1. bare Ru(0001) versus bare amorphous Al2O3, initial uptake of RuO4 with no inhibitor, precursor partial pressure 10 Pa: transition-state theory on r²SCAN+rVV10 (no better than guessing on published processes) (remark: this method missed its lab check on sticking probabilities; first steps on ideal surfaces, not a film's selectivity; one patch of a glass that a learned potential made; this approach missed its lab check on selectivity; uptake on Ru(0001) may be too high) log10 of the uptake rate on Ru(0001) over that on bare Al2O3 (150 °C) 0.0